{"compound": "Cs3(B12H12)At", "space_group": "No. 166", "method": "HSE06", "calculated bandgap [eV]": 5.15}
{"compound": "KNiUS4", "space_group": "No. 11", "method": "r2SCAN", "calculated bandgap [eV]": 0.00}
{"compound": "SrTaON2", "space_group": "No. 12", "method": "HSE06", "calculated bandgap [eV]": 2.97}
{"compound": "HgIn4I2Br2", "space_group": "No. 12", "method": "HSE06", "calculated bandgap [eV]": 0.17}
{"compound": "ordered YPt2Ga0.5Al0.5", "space_group": "No. 164", "method": "r2SCAN", "calculated bandgap [eV]": 0.00}
{"compound": "CrVMoO6", "space_group": "No. 102", "method": "r2SCAN+U", "calculated bandgap [eV]": 0.58}
{"compound": "Ca5VO6", "space_group": "No. 12", "method": "HSE06", "calculated bandgap [eV]": 3.22}
{"compound": "PtTeCl", "space_group": "P42/mmc", "method": "HSE06", "calculated bandgap [eV]": 0.00}
{"compound": "Sr4Mg3F14", "space_group": "No. 189", "method": "HSE06", "calculated bandgap [eV]": 9.26}
{"compound": "C4H8N6O2", "space_group": "No. 14", "method": "HSE06", "calculated bandgap [eV]": 5.63}
{"compound": "Ni9Zn2Sn", "space_group": "No. 123", "method": "HSE06", "calculated bandgap [eV]": 0.00}
{"compound": "C4H2KN5O6", "space_group": "P21/c", "method": "HSE06", "calculated bandgap [eV]": 2.86}
{"compound": "Ba4La2Cu7O15", "space_group": "Cmmm", "method": "HSE06", "calculated bandgap [eV]": 0.00}
{"compound": "C15H18O5", "space_group": "No. 4", "method": "r2SCAN+rVV10", "calculated bandgap [eV]": 2.91}
{"compound": "Li13P4N10Cl3", "space_group": "No. 225", "method": "HSE06", "calculated bandgap [eV]": 5.06}
{"compound": "Sr3ScIn4", "space_group": "No. 123", "method": "r2SCAN", "calculated bandgap [eV]": 0.00}
{"compound": "Nb3SeI3Cl4", "space_group": "No. 156", "method": "HSE06", "calculated bandgap [eV]": 1.60}
{"compound": "Co2Al2Si", "space_group": "No. 164", "method": "HSE06", "calculated bandgap [eV]": 0.00}
{"compound": "CuGaAlO4", "space_group": "P4122", "method": "r2SCAN", "calculated bandgap [eV]": 1.08, "measured": "CuGaAlO4 (phase not stated): band gap = 1.87 eV"}
{"compound": "RbUTaS6", "space_group": "No. 149", "method": "HSE06", "calculated bandgap [eV]": 1.82}
{"compound": "CaFeP2O7", "space_group": "No. 14", "method": "HSE06", "calculated bandgap [eV]": 4.11}
{"compound": "Sc2Se3", "space_group": "No. 166", "method": "r2SCAN+rVV10", "calculated bandgap [eV]": 1.50, "measured": "Sc2Se3 (Fddd): band gap = 2.13 eV"}
{"compound": "alpha-HoSF", "method": "r2SCAN", "remark": "4f levels left out", "calculated bandgap [eV]": 1.72}
{"compound": "BiCuTeO6", "space_group": "No. 102", "method": "r2SCAN+U", "calculated bandgap [eV]": 0.00}
{"compound": "BiScNbO6", "space_group": "No. 102", "method": "HSE06", "calculated bandgap [eV]": 0.00}
{"compound": "BaSrNiF6", "space_group": "P-31c", "method": "HSE06", "calculated bandgap [eV]": 6.50}
{"compound": "Al2S3", "space_group": "No. 70", "method": "HSE06", "calculated bandgap [eV]": 2.48, "measured": "Al2S3 (P61): band gap = 4.1 eV"}
{"compound": "Y5Ru4Si14", "space_group": "P21/c", "method": "r2SCAN", "calculated bandgap [eV]": 0.00}
{"compound": "Sr2P2S6·10H2O", "space_group": "No. 2", "method": "r2SCAN+rVV10", "calculated bandgap [eV]": 3.76}
{"compound": "KCuCrCl6", "space_group": "No. 5", "method": "HSE06", "calculated bandgap [eV]": 2.83}
{"compound": "BaZnIn4", "space_group": "No. 63", "method": "r2SCAN", "calculated bandgap [eV]": 0.00}
{"compound": "LiScPtSi", "space_group": "No. 216", "method": "HSE06", "calculated bandgap [eV]": 1.56}